Calculations on a nearest-neighbor Be_Ga–Mn_Ga pair in hexagonal GaN (-1 charge state, spin-2, near-Cs symmetry) with DD-PBE0 on HSE06 geometries yield a spin population summed over all Be atoms of 0.01 electrons, a spin population summed over all Ga atoms of 0.10 electrons, a spin population summed over all Mn atoms of 3.78 electrons and a spin population summed over all N atoms of 0.10 electrons.